Relaxed structures from a DFT study of Cr on Si's site at the perfect 60° dislocation in Si (Fd-3m)

They can include metastable forms and reference structures, such as a clean host or a free molecule. Learned potentials proposed many of the starting structures, and made any amorphous part.

The defect in the dipole's cell (CrSi575, net moment 2 μB), relaxed in r2SCAN:
576
Lattice="18.2425 -18.9558 -1.0481 21.6862 18.9558 0.6063 0 0 15.3992" pbc="T T T"
Si 17.631 -2.763 -0.056
Si 23.818 -0.414 -0.148
Si 25.943 0.451 -0.128
Si 19.809 -16.196 0
Si 15.428 -15.434 0.038
Si 22.098 -15.399 0.017
Si 15.48 -3.601 0.007
Si 22.109 -3.565 -0.024
Si 24.317 -2.744 0.004
Si 15.613 -13.085 0.117
Si 22.267 -13.03 0.068
Si 17.823 -12.254 0.078
Si 24.543 -12.267 0.112
Si 17.879 -9.894 0.099
Si 24.593 -9.871 0.111
Si 20.093 -9.088 0.08
Si 13.496 -6.84 0.138
Si 20.046 -6.725 0.052
Si 26.849 -6.643 0.134
Si 15.638 -5.955 0.084
Si 22.259 -5.928 0.055
Si 11.299 -3.184 0.139
Si 13.528 -9.159 0.165
Si 26.851 -9.071 0.173
Si 29.1 -5.749 0.198
Si 29.112 -3.289 0.16
Si 11.328 -9.894 0.327
Si 10.896 -0.935 0.33
Si 31.549 -2.633 0.363
Si 9.126 -6.153 0.468
Si 38.789 -0.423 0.506
Si 32.251 -0.332 0.472
Si 34.511 0.394 0.525
Si 6.913 -6.8 0.586
Si 9.144 -3.865 0.579
Si 4.992 -2.743 0.749
Si 34.878 2.741 0.681
Si 30.762 3.812 0.867
Si 33.002 6.755 0.862
Si 5.434 -0.408 0.965
Si 7.71 0.311 1.036
Si 1.139 0.416 0.966
Si 30.788 6.102 0.966
Si 8.398 2.621 1.134
Si 28.598 9.845 1.112
Si 29.067 0.859 1.338
Si 28.608 3.114 1.278
Si 10.845 3.29 1.347
Si 10.842 5.744 1.301
Si 26.467 6.737 1.252
Si 13.089 9.06 1.322
Si 26.414 9.075 1.26
Si 24.303 13.071 1.34
Si 17.68 5.911 1.439
Si 24.3 5.931 1.394
Si 13.096 6.634 1.366
Si 19.89 6.709 1.435
Si 19.839 9.073 1.402
Si 15.346 9.86 1.379
Si 22.049 9.88 1.373
Si 22.098 12.239 1.392
Si 15.393 12.255 1.376
Si 17.666 13.02 1.413
Si 24.458 15.423 1.412
Si 15.629 2.724 1.503
Si 17.838 3.546 1.525
Si 24.454 3.584 1.507
Si 17.833 15.389 1.461
Si 20.117 16.189 1.471
Si 22.31 2.744 1.557
Si 13.98 -0.459 1.677
Si 20.537 -0.416 1.744
Si 16.12 0.387 1.671
Si 27.158 -0.31 1.823
Si 22.711 0.403 1.761
Si 16.487 -16.233 1.945
Si 18.731 -15.398 1.931
Si 18.759 -3.57 1.885
Si 14.38 -2.81 1.927
Si 20.943 -2.763 1.879
Si 18.914 -13.039 1.993
Si 21.156 -12.239 1.993
Si 21.212 -9.871 2.005
Si 16.789 -9.1 2.031
Si 23.452 -9.083 2.026
Si 16.736 -6.746 2.01
Si 23.417 -6.704 1.992
Si 18.921 -5.931 1.969
Si 25.653 -5.889 2.035
Si 12.367 -3.909 2.044
Si 25.542 -3.506 1.961
Si 27.782 -2.619 2.023
Si 14.565 -12.263 2.055
Si 14.605 -9.927 2.086
Si 27.974 -9.919 2.117
Si 30.233 -6.617 2.146
Si 12.434 -6.192 2.116
Si 10.233 -9.166 2.29
Si 32.524 -5.884 2.251
Si 32.648 -3.498 2.29
Si 34.993 -2.761 2.349
Si 31.221 0.692 2.318
Si 10.229 -6.866 2.356
Si 35.51 -0.431 2.443
Si 5.868 -5.969 2.534
Si 8.128 -2.954 2.539
Si 37.772 0.381 2.454
Si 5.941 -3.641 2.637
Si 31.746 2.94 2.739
Si 33.947 3.615 2.655
Si 10.85 -0.898 2.775
Si 34.046 5.943 2.758
Si 2.184 -0.391 2.892
Si 4.474 0.409 2.932
Si 29.712 6.821 2.944
Si 8.57 -0.671 2.955
Si 4.944 2.747 2.991
Si 29.695 9.124 3.016
Si 7.294 3.467 3.06
Si 7.416 5.859 3.095
Si 27.546 6.042 3.202
Si 9.707 6.6 3.202
Si 11.963 9.903 3.228
Si 25.323 9.908 3.182
Si 25.353 12.242 3.234
Si 12.156 2.624 3.329
Si 27.636 3.721 3.317
Si 14.289 5.876 3.313
Si 23.195 6.73 3.315
Si 16.485 9.069 3.313
Si 23.141 9.082 3.288
Si 18.723 9.859 3.327
Si 18.775 12.228 3.335
Si 21.015 13.031 3.327
Si 25.554 2.797 3.447
Si 14.406 3.493 3.395
Si 21.012 5.916 3.364
Si 16.525 6.689 3.351
Si 21.19 15.392 3.385
Si 23.431 16.228 3.362
Si 12.695 0.305 3.506
Si 18.997 2.747 3.475
Si 21.178 3.557 3.461
Si 17.226 -0.424 3.641
Si 19.388 0.4 3.64
Si 23.91 -0.395 3.714
Si 26.068 0.485 3.736
Si 22.11 -3.557 3.826
Si 17.639 -2.768 3.801
Si 19.799 -16.193 3.851
Si 15.457 -15.432 3.892
Si 22.088 -15.393 3.866
Si 22.261 -13.028 3.918
Si 17.831 -12.252 3.929
Si 20.096 -9.086 3.929
Si 20.048 -6.721 3.9
Si 15.641 -5.957 3.94
Si 22.262 -5.924 3.904
Si 15.492 -3.602 3.853
Si 11.226 -2.999 3.854
Si 24.324 -2.742 3.855
Si 15.62 -13.078 3.962
Si 24.538 -12.267 3.96
Si 17.883 -9.892 3.95
Si 24.588 -9.874 3.961
Si 13.541 -9.183 4.045
Si 26.846 -9.077 4.023
Si 13.512 -6.873 4.044
Si 26.84 -6.652 3.982
Si 29.092 -5.765 4.044
Si 29.085 -3.315 3.999
Si 11.335 -9.905 4.183
Si 31.514 -2.649 4.199
Si 32.091 -0.32 4.244
Si 9.139 -6.095 4.309
Si 34.421 0.404 4.338
Si 6.925 -6.754 4.431
Si 9.139 -3.797 4.405
Si 38.806 -0.429 4.367
Si 34.918 2.734 4.547
Si 5.018 -2.747 4.61
Si 30.803 3.786 4.745
Si 33.01 6.742 4.721
Si 1.131 0.419 4.815
Si 30.797 6.084 4.835
Si 5.534 -0.421 4.852
Si 7.879 0.289 4.971
Si 8.43 2.627 4.993
Si 28.601 9.893 4.963
Si 26.423 6.866 5.088
Si 26.394 9.175 5.102
Si 10.858 3.298 5.204
Si 10.847 5.749 5.155
Si 24.298 5.95 5.238
Si 13.099 6.636 5.218
Si 13.09 9.061 5.173
Si 15.348 9.857 5.231
Si 22.053 9.879 5.222
Si 15.397 12.248 5.229
Si 22.101 12.24 5.241
Si 24.311 13.065 5.182
Si 28.72 2.974 5.263
Si 17.68 5.908 5.291
Si 19.893 6.707 5.287
Si 19.841 9.072 5.252
Si 17.669 13.015 5.265
Si 17.839 15.381 5.313
Si 24.475 15.42 5.265
Si 20.12 16.186 5.322
Si 15.627 2.727 5.357
Si 22.304 2.756 5.403
Si 17.846 3.542 5.386
Si 24.446 3.598 5.354
Si 13.851 -0.5 5.503
Si 16.02 0.378 5.51
Si 20.551 -0.413 5.578
Si 22.711 0.413 5.581
Si 18.765 -3.571 5.741
Si 20.947 -2.761 5.731
Si 27.244 -0.322 5.715
Si 16.487 -16.232 5.811
Si 18.733 -15.402 5.793
Si 18.912 -13.041 5.849
Si 21.155 -12.241 5.847
Si 23.415 -6.705 5.844
Si 18.931 -5.93 5.822
Si 12.297 -3.735 5.809
Si 25.543 -3.508 5.812
Si 14.385 -2.809 5.766
Si 14.587 -12.275 5.914
Si 14.626 -9.949 5.948
Si 21.21 -9.872 5.858
Si 16.797 -9.096 5.884
Si 23.451 -9.085 5.878
Si 16.747 -6.741 5.862
Si 12.39 -6.061 5.933
Si 25.651 -5.891 5.887
Si 27.791 -2.64 5.877
Si 27.974 -9.916 5.968
Si 30.231 -6.615 5.995
Si 10.241 -9.141 6.131
Si 32.522 -5.878 6.096
Si 32.645 -3.49 6.13
Si 10.224 -6.838 6.197
Si 34.99 -2.76 6.191
Si 31.37 0.653 6.236
Si 35.469 -0.423 6.258
Si 37.751 0.384 6.289
Si 5.885 -5.95 6.393
Si 8.191 -2.946 6.414
Si 29.09 0.897 6.401
Si 5.986 -3.621 6.503
Si 33.998 3.624 6.52
Si 31.814 2.941 6.611
Si 34.066 5.951 6.617
Si 2.167 -0.395 6.725
Si 4.437 0.417 6.743
Si 4.941 2.75 6.831
Si 29.711 6.857 6.786
Si 8.773 -0.722 6.913
Si 7.293 3.48 6.899
Si 7.414 5.867 6.94
Si 29.702 9.157 6.857
Si 27.504 6.19 7.01
Si 25.319 9.943 7.049
Si 27.579 3.909 7.051
Si 9.706 6.605 7.051
Si 23.146 9.091 7.142
Si 11.963 9.906 7.078
Si 25.36 12.271 7.094
Si 12.156 2.595 7.186
Si 14.399 3.485 7.247
Si 14.286 5.87 7.165
Si 21.022 5.92 7.218
Si 16.522 6.686 7.202
Si 23.203 6.736 7.169
Si 16.485 9.065 7.164
Si 18.723 9.857 7.176
Si 18.775 12.225 7.187
Si 21.014 13.027 7.177
Si 21.185 15.387 7.234
Si 23.423 16.221 7.205
Si 19.029 2.754 7.338
Si 25.581 2.803 7.271
Si 21.221 3.565 7.334
Si 12.758 0.281 7.431
Si 17.233 -0.414 7.461
Si 23.83 -0.395 7.545
Si 19.412 0.405 7.477
Si 25.966 0.453 7.543
Si 17.636 -2.757 7.647
Si 19.81 -16.2 7.705
Si 22.098 -15.401 7.72
Si 15.485 -3.594 7.71
Si 22.112 -3.556 7.678
Si 24.321 -2.733 7.703
Si 15.452 -15.436 7.765
Si 15.619 -13.085 7.829
Si 22.267 -13.032 7.77
Si 17.828 -12.252 7.785
Si 24.543 -12.269 7.813
Si 17.882 -9.892 7.805
Si 24.592 -9.873 7.813
Si 20.095 -9.085 7.783
Si 13.502 -6.83 7.839
Si 20.049 -6.721 7.755
Si 26.844 -6.645 7.833
Si 15.644 -5.948 7.786
Si 22.261 -5.922 7.757
Si 11.304 -3.175 7.841
Si 13.538 -9.149 7.866
Si 26.849 -9.072 7.875
Si 29.098 -5.757 7.897
Si 29.102 -3.302 7.852
Si 11.339 -9.877 8.028
Si 10.896 -0.927 8.031
Si 31.542 -2.641 8.052
Si 9.132 -6.137 8.172
Si 38.791 -0.425 8.214
Si 32.222 -0.335 8.151
Si 34.494 0.393 8.218
Si 6.916 -6.773 8.289
Si 9.148 -3.852 8.281
Si 4.993 -2.744 8.449
Si 34.912 2.731 8.429
Si 30.808 3.848 8.567
Si 33.018 6.773 8.564
Si 5.435 -0.409 8.664
Si 7.71 0.311 8.736
Si 1.142 0.411 8.671
Si 30.802 6.137 8.676
Si 8.397 2.621 8.833
Si 28.601 9.879 8.82
Si 29.046 0.96 8.854
Si 28.635 3.219 8.964
Si 10.843 3.291 9.046
Si 10.841 5.745 9.001
Si 26.413 6.888 8.954
Si 13.089 9.061 9.022
Si 26.389 9.19 8.966
Si 24.305 13.069 9.041
Si 17.683 5.913 9.14
Si 24.306 5.95 9.096
Si 13.095 6.635 9.066
Si 19.893 6.711 9.135
Si 19.841 9.074 9.102
Si 15.347 9.859 9.079
Si 22.051 9.881 9.073
Si 22.099 12.24 9.091
Si 15.395 12.253 9.077
Si 17.669 13.019 9.114
Si 24.46 15.421 9.112
Si 15.631 2.727 9.204
Si 17.841 3.548 9.228
Si 24.561 3.605 9.227
Si 17.835 15.387 9.163
Si 20.12 16.188 9.173
Si 22.388 2.771 9.284
Si 13.982 -0.454 9.38
Si 16.12 0.39 9.374
Si 20.568 -0.399 9.451
Si 27.212 -0.272 9.485
Si 22.752 0.426 9.47
Si 18.74 -15.399 9.642
Si 18.768 -3.561 9.589
Si 14.383 -2.804 9.629
Si 20.955 -2.749 9.583
Si 16.499 -16.236 9.667
Si 18.919 -13.038 9.697
Si 21.16 -12.235 9.695
Si 21.217 -9.866 9.707
Si 16.786 -9.099 9.735
Si 23.457 -9.075 9.727
Si 16.738 -6.744 9.712
Si 23.425 -6.692 9.693
Si 18.925 -5.924 9.672
Si 25.66 -5.872 9.735
Si 12.371 -3.901 9.745
Si 25.558 -3.482 9.659
Si 27.8 -2.594 9.716
Si 14.553 -12.268 9.76
Si 14.599 -9.931 9.79
Si 27.974 -9.918 9.818
Si 30.232 -6.615 9.847
Si 12.442 -6.182 9.817
Si 32.523 -5.881 9.949
Si 10.247 -9.143 9.991
Si 32.644 -3.495 9.985
Si 34.989 -2.761 10.048
Si 31.166 0.719 9.959
Si 10.239 -6.847 10.059
Si 35.485 -0.428 10.145
Si 5.867 -5.962 10.242
Si 8.128 -2.95 10.243
Si 37.757 0.381 10.156
Si 5.94 -3.635 10.342
Si 33.898 3.608 10.37
Si 10.849 -0.896 10.476
Si 31.678 2.943 10.481
Si 34.03 5.932 10.465
Si 2.188 -0.396 10.595
Si 4.477 0.407 10.633
Si 8.57 -0.668 10.657
Si 4.947 2.745 10.692
Si 29.737 6.877 10.651
Si 29.713 9.169 10.72
Si 7.295 3.467 10.76
Si 7.417 5.859 10.795
Si 27.53 6.233 10.865
Si 9.707 6.601 10.902
Si 11.963 9.905 10.929
Si 25.313 9.933 10.917
Si 12.153 2.625 11.027
Si 27.803 3.982 10.987
Si 14.289 5.877 11.012
Si 23.195 6.733 11.021
Si 16.485 9.07 11.014
Si 23.139 9.086 10.992
Si 18.724 9.859 11.027
Si 18.776 12.227 11.036
Si 25.348 12.26 10.952
Si 21.016 13.03 11.028
Si 14.402 3.494 11.092
Si 21.013 5.919 11.067
Si 16.524 6.691 11.051
Si 21.191 15.39 11.087
Si 23.435 16.221 11.066
Si 12.693 0.305 11.206
Si 19.008 2.748 11.171
Si 25.726 2.892 11.212
Si 21.193 3.562 11.159
Si 17.229 -0.427 11.34
Si 19.394 0.4 11.339
Si 23.979 -0.34 11.427
Si 26.166 0.556 11.431
Si 22.137 -3.526 11.528
Si 17.634 -2.773 11.502
Si 19.81 -16.195 11.555
Si 15.435 -15.432 11.596
Si 22.095 -15.392 11.568
Si 22.266 -13.026 11.618
Si 17.829 -12.249 11.629
Si 20.101 -9.076 11.629
Si 20.061 -6.707 11.6
Si 15.626 -5.974 11.641
Si 22.277 -5.9 11.604
Si 15.486 -3.614 11.554
Si 11.224 -2.998 11.555
Si 24.362 -2.699 11.559
Si 15.616 -13.078 11.663
Si 24.541 -12.263 11.66
Si 17.886 -9.887 11.65
Si 24.593 -9.869 11.66
Si 13.501 -9.223 11.745
Si 26.849 -9.07 11.723
Si 13.495 -6.902 11.744
Si 26.844 -6.642 11.682
Si 29.093 -5.755 11.745
Si 29.1 -3.301 11.689
Si 11.287 -9.973 11.879
Si 31.513 -2.639 11.892
Si 32.025 -0.297 11.918
Si 9.138 -6.094 12.012
Si 34.376 0.412 12.031
Si 6.924 -6.753 12.137
Si 9.138 -3.796 12.108
Si 38.8 -0.43 12.064
Si 5.017 -2.747 12.315
Si 34.884 2.741 12.255
Si 30.352 3.569 12.388
Si 32.916 6.653 12.414
Si 1.128 0.419 12.513
Si 30.694 5.907 12.511
Si 5.535 -0.421 12.555
Cr 28.193 2.3 12.627
Si 7.88 0.29 12.674
Si 8.431 2.627 12.694
Si 28.601 9.895 12.672
Si 26.433 6.856 12.834
Si 26.398 9.168 12.826
Si 10.858 3.298 12.904
Si 10.848 5.749 12.855
Si 24.301 5.953 12.943
Si 13.099 6.636 12.917
Si 13.09 9.062 12.873
Si 15.347 9.859 12.93
Si 22.051 9.879 12.925
Si 22.1 12.239 12.944
Si 15.395 12.251 12.929
Si 24.311 13.064 12.903
Si 15.62 2.723 13.05
Si 17.678 5.907 12.99
Si 19.89 6.707 12.988
Si 19.839 9.072 12.953
Si 17.668 13.015 12.964
Si 17.836 15.381 13.012
Si 24.475 15.419 12.976
Si 20.117 16.185 13.021
Si 22.32 2.763 13.095
Si 17.837 3.539 13.074
Si 24.468 3.601 13.068
Si 13.847 -0.507 13.2
Si 16.015 0.374 13.205
Si 20.565 -0.41 13.272
Si 22.729 0.423 13.282
Si 18.767 -3.571 13.438
Si 20.952 -2.757 13.429
Si 16.485 -16.23 13.501
Si 18.733 -15.399 13.487
Si 18.916 -13.038 13.545
Si 21.159 -12.235 13.545
Si 23.43 -6.685 13.543
Si 18.929 -5.929 13.519
Si 12.291 -3.748 13.507
Si 25.576 -3.465 13.516
Si 14.378 -2.818 13.464
Si 27.287 -0.241 13.466
Si 14.566 -12.28 13.606
Si 14.615 -9.956 13.644
Si 21.218 -9.864 13.556
Si 16.789 -9.099 13.58
Si 23.46 -9.071 13.576
Si 16.744 -6.744 13.56
Si 12.379 -6.077 13.631
Si 25.671 -5.863 13.589
Si 27.841 -2.586 13.573
Si 27.975 -9.914 13.667
Si 30.232 -6.609 13.696
Si 10.222 -9.172 13.827
Si 32.521 -5.869 13.795
Si 32.642 -3.478 13.829
Si 10.215 -6.864 13.893
Si 34.987 -2.755 13.889
Si 35.452 -0.417 13.946
Si 37.741 0.386 13.981
Si 31.39 0.649 13.963
Si 5.884 -5.955 14.099
Si 8.188 -2.948 14.116
Si 5.984 -3.625 14.207
Si 31.66 2.964 14.23
Si 33.884 3.63 14.189
Si 34.04 5.945 14.305
Si 2.166 -0.392 14.423
Si 4.437 0.419 14.442
Si 29.157 0.908 14.372
Si 4.946 2.751 14.533
Si 29.689 6.794 14.463
Si 29.689 9.103 14.55
Si 8.772 -0.725 14.615
Si 7.296 3.481 14.6
Si 27.668 3.647 14.617
Si 7.416 5.868 14.639
Si 27.533 5.981 14.678
Si 9.707 6.606 14.75
Si 23.145 9.087 14.843
Si 11.964 9.909 14.778
Si 25.329 9.914 14.776
Si 25.365 12.251 14.809
Si 12.155 2.592 14.885
Si 14.398 3.482 14.944
Si 14.285 5.868 14.864
Si 21.018 5.917 14.918
Si 16.52 6.685 14.901
Si 23.2 6.734 14.872
Si 16.482 9.065 14.863
Si 18.72 9.856 14.877
Si 18.772 12.224 14.886
Si 21.011 13.027 14.877
Si 21.183 15.387 14.934
Si 23.419 16.226 14.908
Si 19.007 2.748 15.021
Si 25.567 2.798 14.998
Si 21.191 3.558 15.011
Si 12.757 0.276 15.128
Si 17.227 -0.42 15.153
Si 19.404 0.4 15.166
